First-principles data

[MACE-MPA-0 (machine-learned potential)] CdGa5Al5O16 (space group Cm, No. 8), neutral v_O (site 8 of 12), 27-atom supercell, elemental reference states: formation energy = 5.32 eV
[HSE06] Mg2Rh6C(111) surface (space group Fm-3m, No. 225), 18.1 Å thick: E_vac − E_F = 4.54 eV